Crystal & Case & Theory & Remark & q_IAO(Cl) in the ground state [e] \\
\hline
amorphous SiO2 on amorphous InGaZnO4 (model 2) & added Cl atom (bonded to 2 Zn at 2.28 to 2.51 Å with an angle of 106°; 3.7 Å into the amorphous InGaZnO4 from the interface) at an O vacancy with added 2 Cl (charge 0; 1.9 Å into the amorphous InGaZnO4 from the interface) in a stack & HSE06 & one small model of the interface; includes a wider rearrangement of the stack & -0.51 \\